With r2SCAN+rVV10 on r2SCAN geometries, we obtain for cleavage through a sheet of Sn on Al sites in the (10-10) plane of AlN in P63mc (wurtzite structure, 1.62 Sn per nm² or 1 per 4 primitive cells of the plane, neutral cell, cut between atomic planes 1.79 Å apart, with Al and N outermost on both sides) (remark: not checked against measurements; may depend on the slab's thickness) a segregation energy per Sn atom from the bulk to the relaxed fracture surface (negative for an embrittler) of -3.30 eV, a relative change in relaxed W_sep vs. the pure crystal of -16.3 % and a relaxed cleavage energy (sum over both faces) of 4.38 J m-2.